DFT results

crystal	space group	system	theory	remark	theoretical band gap [eV]	measured
WIr2Al8	Immm	(001) surface, 5.5 Å film	PBEsol	-	0.0	-
Ti6Al2O (0001)	P-3m1, no. 164	slab thickness = 9.3 Å	vdW-DF-C09	-	0.0	-
Rb4Mg2IClBr6	C2/m, no. 12	-	GW (G₀W₀@HSE06)	-	5.8	-
PdBiTe	P213	(001) surface, 13.3 Å film	PBEsol	-	0.0	bulk PdBiTe (cobaltite type, P213): band gap = 0 eV (a metal, no gap)
monoclinic Pt3Si (110)	-	slab thickness = 9.1 Å	HISS	-	0.0	-
Ir4Co (110)	I4/m, no. 87	slab thickness = 4.2 Å	HSE12s	-	0.0	-
Sc2ZrPd3 (110)	P4/mmm, no. 123	slab thickness = 4.6 Å	r2SCAN	-	0.0	-
TiPd	P21/m	(010) surface, 13.6 Å film	r2SCAN	-	0.0	-
ScNiGa2 (010)	Cmcm, no. 63	slab thickness = 18.9 Å	vdW-DF3-opt1	-	0.0	-
InCrO3	Pnma	(001) surface, 10.3 Å film	r2SCAN+rVV10	not the ground state	0.9	-
Mg5VO6 (010)	C2/m, no. 12	slab thickness = 13.4 Å	HSEsol	-	0.0	-
Mn4Co6SiGe	Amm2	-	r2SCAN	-	0.0	-
Rb2NaZrOF5 (100)	I4mm, no. 107	slab thickness = 6.1 Å	HSE06	-	5.7	-
AuAlSe2	C2/m, no. 12	-	HSE06	-	1.9	-
Ca2Ir2In (100)	P4/mbm, no. 127	slab thickness = 6.9 Å	HSE12s	-	0.0	-
Mg2CdZnO4 (100)	I-42m, no. 121	slab thickness = 11.8 Å	PBEsol	-	0.2	-